{"formula": "mercuric selenide (HgSe)", "sg": "P3_221", "case": "ε_[1-100] = +2.4%, uniaxial", "xc": "TASK", "electron effective mass m* [m_e]": 0.53, "experimental value": "unstrained HgSe (zinc blende, F-43m): electron mass = 0.03 m_e"}
{"formula": "C12H24N2S2", "sg": "P-1", "case": "at a pressure of 1.5 GPa", "xc": "rVV10", "electron effective mass m* [m_e]": 3.24}
{"formula": "IrBiS", "sg": "P213", "case": "-1.2% uniaxial strain along [001]", "xc": "TASK", "electron effective mass m* [m_e]": 0.41}
{"formula": "C7H3F2N", "sg": "P21/m", "case": "at 2 GPa", "xc": "mBJ", "remark": "doubtful", "electron effective mass m* [m_e]": 2.87}
{"formula": "Na5H4F", "sg": "R-3m", "case": "-0.5% (0001) biaxial strain", "xc": "r2SCAN meta-GGA", "electron effective mass m* [m_e]": 0.51}
{"formula": "MgBH5", "sg": "C2/c", "xc": "GLLB-SC", "electron effective mass m* [m_e]": 0.69}
{"formula": "C6Br8O4", "sg": "P-1", "case": "at a pressure of 3 GPa", "xc": "r2SCAN+D4", "electron effective mass m* [m_e]": 4.02}
{"formula": "Sn2K2O5", "sg": "C2/m", "xc": "DFT-LDA", "electron effective mass m* [m_e]": 0.32}
{"formula": "As2S2Se", "sg": "R3m", "case": "+1% (0001) biaxial strain", "xc": "HSE06+D3", "electron effective mass m* [m_e]": 0.19}
{"formula": "C4H8N2O2Se", "sg": "P-1", "case": "ε_[010] = -1.5%, uniaxial", "xc": "rVV10", "remark": "doubtful", "electron effective mass m* [m_e]": 3.40}
{"formula": "phenanthrene (C14H10)", "case": "at a pressure of 3 GPa", "xc": "PBEsol+D3(BJ)", "remark": "doubtful", "electron effective mass m* [m_e]": 2.28}
{"formula": "TaYN2O", "sg": "Pmc2_1", "xc": "SOGGA", "remark": "doubtful", "electron effective mass m* [m_e]": 0.99}
{"formula": "SbNO", "sg": "I2_12_12_1", "case": "ε_[001] = -4.5%, uniaxial", "xc": "DFT-LDA", "electron effective mass m* [m_e]": 0.41}
{"formula": "CsSbTe2", "sg": "R3m", "case": "+2.4% [0001]/[11-20] shear strain", "xc": "DFT (PBEsol)", "electron effective mass m* [m_e]": 0.14}
{"formula": "WTiO5", "sg": "Pmc2_1", "case": "ε_[100] = +1.5%, uniaxial", "xc": "vdW-DF2", "electron effective mass m* [m_e]": 1.01}
{"formula": "YSc3In2N6", "sg": "Amm2", "case": "-2.4% biaxial strain in the (001) plane", "xc": "r2SCAN meta-GGA", "remark": "doubtful", "electron effective mass m* [m_e]": 0.39}
{"formula": "Zn2Cd3Se2Te3", "sg": "R3m", "case": "+4.5% [1-100]/[0001] shear strain", "xc": "DFT (PBEsol)", "electron effective mass m* [m_e]": 0.06}
{"formula": "SnGe3Se3Te", "sg": "Pm", "case": "+1.12% [010]/[100] shear strain", "xc": "GLLB-SC", "electron effective mass m* [m_e]": 0.44}
{"formula": "C5H12Cl2N2Pd", "sg": "P212121", "xc": "r2SCAN+rVV10", "electron effective mass m* [m_e]": 4.09}
{"formula": "CoCdCsH6", "sg": "P312", "case": "at a pressure of 12 GPa", "xc": "MN12-L", "electron effective mass m* [m_e]": 1.19}
{"formula": "C3Se8", "sg": "P-1", "case": "at a pressure of 1 GPa", "xc": "HISS", "electron effective mass m* [m_e]": 1.36}
{"formula": "C18H8N4O2", "sg": "C2/m", "case": "at a pressure of 2 GPa", "xc": "r2SCAN meta-GGA", "remark": "doubtful", "electron effective mass m* [m_e]": 1.28}
{"formula": "Li2MgI4", "sg": "Cmmm", "xc": "HSE06 hybrid DFT", "electron effective mass m* [m_e]": 0.45}
{"formula": "BaLuTe2H", "sg": "P4/mmm", "xc": "r2SCAN meta-GGA", "electron effective mass m* [m_e]": 0.26}